At the r2SCAN level, Hf on Ge's site in rutile GeO2 (P42/mnm) (neutral) shows a Hf displacement from the ideal lattice site of 0.00 angstrom.
According to r2SCAN, Hf on Ge's site in zinc-blende GeSi (F-43m) (ordered model, neutral, Hf relaxed off the site) has a Hf displacement from the ideal lattice site of 0.77 angstrom.
At the r2SCAN level, a Hf atom occupying an Al lattice site in w-aluminum nitride (charge +1) shows a Hf displacement from the ideal lattice site of 0.07 angstrom.